DFT results

VTcO3 [R3c]
functional: DFT-r2SCAN
net magnetic moment μ: 0.00 μB/atom

carbon dioxide-I
functional: r2SCAN+rVV10
crystallographic density D_x: 1.81 g cm⁻³
energy above the lowest-energy combination of other phases: -217 meV/atom
cohesive energy of the solid: 5.85 eV/atom
measured: density 1.53 g/cm³ (solid)